Calculated properties

With G0W0@ωB97X-D3(BJ)//ωB97X-D3(BJ), we obtain for gaseous (SiH2O)3 (name: cyclotrisiloxane) (remark: not checked against measurements) a binding energy of occupied level 11 (counted from the highest, with levels of like energy grouped) of 30.9 eV and a binding energy of occupied level 12 (counted from the highest, with levels of like energy grouped) of 32.0 eV.